DFT (PBEsol) predicts that the band of the O-H stretch of OH bonded to Ga and Hf (one mode per cell) at the reacting site after the step Hf-O-H* + GaMe3 → Hf-O-GaMe2* + CH4 (earlier: HfCl4 binds at O-H and loses Cl as HCl, then H2O replaces the grafted group's Cl with OH, releasing HCl (three times)) on hydroxylated (101) face of α-cristobalite SiO2 with 4.9 OH nm⁻² present as single silanols (simulation cell of 1.6 nm²) (remark: not checked against measurements; the product may have lower forms; rough, from few k-points) has an infrared intensity (per cell, summed over both in-plane directions) of 51 km/mol.